Computed values

NiSnBr₆ (No. 146); LDA (remark: doubtful); directionally averaged hole effective mass (harmonic mean): 2.531 m₀